Calculated properties

At the DD-r2SCAN level, a vacancy of C next to a vacancy of C in C (space group Fd-3m) (net spin 0 μB at charge +2 and 1 μB at charge +1) shows a ΔQ in the one-dimensional configuration coordinate diagram (+2/+1) of 0.40 amu^½ Å and a largest atomic displacement between the +2 and +1 charge states of 0.04 Å.
According to HSE06 on r2SCAN geometries, an O atom (bonded to 1 In and 2 Ga; 3.77 Å from the defect) at interstitial H (charge -1; as H on metal; nearest metals In at 1.8 Å, In at 2.0 Å, Ga at 2.7 Å, Ga at 2.9 Å and Ga at 3.0 Å) in amorphous In-Ga oxide (In:Ga = 1:2) (remark: such values missed their lab check; a learned potential made the glass; usually not the lowest form at this charge) has a nuclear quadrupole coupling constant C_Q of ¹⁷O of 5.60 MHz.
At the binary-encounter-Bethe (BEB) theory on G0W0 levels//ωB97X-D3(BJ) level, gaseous AlEt3 (name: triethylaluminium) (remark: not checked against measurements) shows an electron-impact total ionization cross section (TICS) at 10 eV of 0.201 Å², an electron-impact total ionization cross section (TICS) at 12 eV of 0.868 Å², an electron-impact total ionization cross section (TICS) at 15 eV of 3.35 Å², an electron-impact total ionization cross section (TICS) at 20 eV of 8.70 Å², an electron-impact total ionization cross section (TICS) at 30 eV of 16.0 Å² and an electron-impact total ionization cross section (TICS) at 50 eV of 21.4 Å².
According to PBEsol ΔSCF on r2SCAN+rVV10 geometries, a C atom (bonded to 3 C and Ru; one of 2 alike) of intact adsorbed Ru(EtCp)2 on hydroxylated monoclinic ZrO2(-111), with 4.5 bridging OH per nm² (coverage 0.75 per nm²) (remark: its lab check passed, but had no case like this) has a binding energy Eb of the carbon 1s level with respect to the vacuum level of the surface without adsorbates (calibrated to one measured line) of 289.69 eV.
At the ωB97M-V//ωB97X-D3(BJ) level, the gas-phase oxidative addition Rh(EtCp) + CH3OH → RhH(CH3O)(EtCp) (remark: this method missed its lab check on activation energies) shows an activation enthalpy at 298 K relative to the separated reactants on the singlet surface of 8.8 kJ/mol.
At the r2SCAN molecular dynamics level, the recoil ejection of Br from the surface of bare buckled-dimer Si(100)-p(2×2) + Br (1.7 nm⁻²) (primary knock-on atom Br in the topmost position, 1 Br–Si bond to the slab, directed along the normal toward vacuum, 1.18 nm² cell, 0 K) (remark: this method missed its lab check on differences between elements' cohesive energies; from the kinematics of one elastic head-on hit from behind, so not a sputtering threshold) shows a lowest helium-ion bombardment energy capable of producing the threshold recoil of 26.2 eV, a lowest neon-ion bombardment energy capable of producing the threshold recoil of 7.40 eV, a lowest argon-ion bombardment energy capable of producing the threshold recoil of 5.36 eV, a lowest krypton-ion bombardment energy capable of producing the threshold recoil of 4.77 eV, a lowest xenon-ion bombardment energy capable of producing the threshold recoil of 5.06 eV and a critical electron-beam energy for recoil ejection of 151 keV.
According to DFT-r2SCAN, a Zn atom (bonded to 4 O at 1.89 to 2.11 Å) (the 3rd highest in coupling of 3 such) in a-GaZnO (Ga:Zn = 1:5) (quenched sample no. 3, free of defects) (remark: such values missed their lab check; a learned potential made the glass) has a nuclear quadrupole coupling constant C_Q of ⁶⁷Zn of -28.4 MHz and an asymmetry parameter η of the electric field gradient tensor of 0.38.
According to r2SCAN-D4//ωB97X-D3(BJ), the gas-phase dissociative ionization e⁻ + As(NH2)(NHtBu)2 → As(NH2)(NHtBu)⁺ + NHtBu + 2 e⁻ (remark: not checked against measurements) has a reaction threshold energy from thermochemistry at 0 K of 8.41 eV.
At the DFT-PBEsol level, a single Re atom adsorbed on monolayer 1T-SnS2 (remark: the same calculation in r2SCAN+rVV10 missed its lab check on barriers; the adatom is metastable, as it's lower once it enters or rearranges the surface; it may sink or react before it hops) shows a lowest hopping diffusion barrier of 2.240 eV.
According to rev-vdW-DF2//r2SCAN+rVV10, the reaction AsH2C(CH3)3(g) + CH3* → AsHC(CH3)3* + CH4(g) (exchange with a surface group; the molecule's H atom bonds to the surface group's C atom, and the rest of the molecule stays on the surface) at a surface Ga atom on otherwise clean GaAs(110) (a neighbouring As bears H, 1.35 nm² cell) (remark: not checked against measurements) has an E_ads before reaction (negative = bound) of -0.88 eV, an E(separated products) − E(separated reactants) of -0.88 eV, an energy change from the separated reactants to the separated products, at the energetically preferred site found of -0.98 eV, an energy of reaction from isolated reactants to adsorbed products, before any product desorbs of -1.05 eV and a desorption energy E_des (gaseous product) of 0.16 eV.
According to HISS, a nearest-neighbor Ge(Si)–Al(Si) pair in α-quartz silica (space group No. 154) (total spin moment of 1 μB in the 0 charge state and 0 μB in the -1 charge state) (remark: such values missed their lab check) has a vertical photoluminescence energy for electron capture at charge 0 of 5.33 eV, a vertical photoionisation energy for electron release from charge state -1 of 8.28 eV, a photon energy of vertical emission on hole capture at charge -1, if radiative of 0.69 eV and a vertical optical ionization energy, hole to the valence band, initial charge state 0 of 3.65 eV.
According to HSE06 on r2SCAN geometries, the O atom (of those within 4 Å) whose 1s level changes most at interstitial H (charge -1) in a-InGaO (In:Ga = 3:1) (remark: such values missed their lab check; a learned potential made the glass; some sites may ionize in a larger cell; some sites aren't minima in HSE06; some sites include a lasting rearrangement of the glass; most sites probably have a lower form) has a mean absolute ¹⁷O NQCC (C_Q) for the 3 sites with a first coordination shell of 3 In and 1 Ga of 3.11 MHz, a mean magnitude of the nuclear quadrupole coupling constant C_Q of ¹⁷O over the 8 sites bonded to 4 In of 2.76 MHz and a mean absolute ¹⁷O NQCC (C_Q) for the 3 sites with a first coordination shell of 1 In and 2 Ga of 5.89 MHz.
According to PBEsol + harmonic transition-state theory on rescaled r2SCAN geometries and vibrations, migration of the Cl interstitial in molybdenum phosphide (MoP) (space group No. 187) (kick-out path with Cl replacing lattice P, slowest axis, lying in the (001) plane) (remark: not checked against measurements; the small cell strains the saddle, raising its energy; one saddle of the network is mostly a move of host atoms, with an assumed prefactor; most of the impurity would be trapped at vacancies, so a measured diffusivity would be lower; reaching this path from the most stable site may cost more) has a log₁₀[D(100 °C)/(m² s⁻¹)] of -40.1, a log₁₀[D(400 °C)/(m² s⁻¹)] of -24.8, a log₁₀[D(800 °C)/(m² s⁻¹)] of -17.7, a diffusion Ea (local Arrhenius slope, 400 °C) of 2.54 eV and a base-10 logarithm of the Arrhenius prefactor for diffusion in m²/s at 400 °C of -5.8.
At the DD-PBE0 on HSE06 geometries level, W on Hf's site next to a vacancy of Hf in HfZrO4 (space group Pc) (polar orthorhombic phase, Hf and Zr in alternate (001) planes, charge -1, spin 1/2, about C1 symmetry, nucleus: Zr with 7 O at 2.03 to 2.30 Å, 4.17 Å from the atom with the most spin) (remark: this charge is never the stable one) shows an e²qQ/h (⁹¹Zr) of 22.6 MHz and a ∫(ρ↑ − ρ↓) dV over the atom's Voronoi cell of 0.007 electrons.
At the DFT-HSE06 level, a Pd(Al) center in Al8SbAs7 (space group No. 216) (ordered alloy, 16e site, 3 As + 1 Sb neighbours at a mean 2.49 Å) shows a nearest-neighbor Pd-As distance (charge state +1) of 2.43 Å, a Pd dopant offset from the lattice site at q = +1 of 0.23 Å, a nearest-neighbor Pd-As distance (charge state 0) of 2.44 Å, a Pd dopant offset from the lattice site at q = 0 of 0.22 Å, a nearest-neighbor Pd-As distance (charge state -1) of 2.43 Å and a Pd dopant offset from the lattice site at q = -1 of 0.24 Å.
At the ωB97M-V//ωB97X-D3(BJ) level, the separation of the isolated, weakly bound cluster anion HfCl2(NH3)⁻ into HfCl(NH3) and Cl⁻ (remark: not checked against measurements) shows a dissociation energy at 0 K of 2.06 eV.
According to RPBE//rev-vdW-DF2, the reaction Rh(CH2CHCHCH2)(Cp)* → Rh(CH2CHCHCH2)* + (Cp)* on Rh(211) precovered with 7.9 NH per nm² (simulation cell of 1.78 nm² in the surface plane) (remark: the reactant is unbound in this method, so this means little) has an activation energy (Ea) relative to the adsorbed reactant state of 2.10 eV.
At the DFT-HSE06 level, a Br(O) center in beta-gallium oxide (space group No. 12) (charge +2, spin 1/2, on the O site with 3 Ga at a mean 1.91 Å, about C1 symmetry, nucleus: Ga with 6 O at 1.92 to 2.16 Å, 2.16 Å from the atom with the most spin) (remark: this charge is never the stable one) shows a CQ(⁶⁹Ga) of 23.2 MHz, a ηQ of 0.50, a ∫(ρ↑ − ρ↓) dV over the atom's Voronoi cell of -0.001 electrons, a site-projected net spin of s character (PAW sphere) of -0.003 electrons, a site-projected net spin of p character (PAW sphere) of -0.002 electrons and a d-orbital spin population in the atom's PAW sphere of 0.003 electrons.
According to ωB97X-D3(BJ), the silyl-transfer reaction ScCl3 + SiH2Cl2 → Sc(SiHCl2)Cl2 + HCl in the gas phase (remark: a species has a lower isomer; an atom bridges the metal and another atom in the product) has a Sc-Si bond length in the first product (bond formed by the reaction) of 2.62 Å, a MBO of the newly formed Sc–Si bond in product 1 of 0.72 and a q_Hirshfeld(Sc) in product 1 of 0.49 e.
According to HSE06 on r2SCAN geometries, a Ga atom (bonded to 4 O at 1.83 to 1.88 Å) in a-GaZnO (Ga:Zn = 5:1) (quenched sample no. 5, free of defects) (remark: such values missed their lab check; a learned potential made the glass) has a ⁷¹Ga quadrupolar coupling constant C_Q of -7.7 MHz.
At the DFT (LDA) level, P42/nmc tetragonal ZrO2 containing 12.5% cerium on the metal sites (lattice-matched to the polar phase's (111) plane under 0% biaxial strain, own minimum-energy orientation, cation disorder from a single Zr28Ce4O64 SQS) (remark: the same calculation in r2SCAN+rVV10 missed its lab check) shows a total energy relative to the ferroelectric orthorhombic (Pca2_1) film of -11.8 meV per formula unit.
According to RPBE on r2SCAN geometries, a single interstitial Zr atom in a-Pd80Si20 (optimized from starting points in the largest free-volume pockets, avg. over sites) (remark: not checked against measurements; a learned potential made the glass; other atoms move most in some hops) has a saddle-point energy of the lowest-barrier hop relative to bulk Zr of -0.58 eV.
At the PBE0-D3(BJ) on r2SCAN+rVV10 geometries level, one Kr atom in glassy InGaZnO4 (diffusion bottleneck in a single cell, its center 1.64 Å from the closest atom of the guest-free glass, closest contact d(Kr–Zn) = 2.60 Å) (remark: not checked against measurements; a learned potential made the glass; bonds of the glass change; the gas only turns or shifts at the saddle; one of the path's saddles is unconfirmed, so the barrier may be too low; a lower path may be missing) shows a permeation activation energy EP (maximum along the most favorable pathway through the glass, measured from the free gas) of 4.87 eV and a diffusion barrier (highest point on the lowest-barrier path through the glass, relative to the lowest-energy site) of 3.79 eV.
At the HISS level, an O vacancy near the interface of Al2O3 on As-terminated GaAs(001) (4.7 Å into the amorphous Al2O3 from interface 1, the upper As-terminated (001) face of GaAs against Al2O3, at a site bonded to 2 Al) (remark: one site in one model; shallow levels aren't counted) shows a thermodynamically stable charge state for all Fermi levels in the GaAs gap of 0.00 e.